Calculated properties

AlSSbZn [R3m, No. 160] by r2SCAN+rVV10 → calculated Kane energy of the transition across the least direct gap 0.22 eV
SbScSe$_{3}$Sr$_{3}$ [P4/mmm, No. 123] by r2SCAN+rVV10 → calculated Kane energy of the transition across the least direct gap 2.39 eV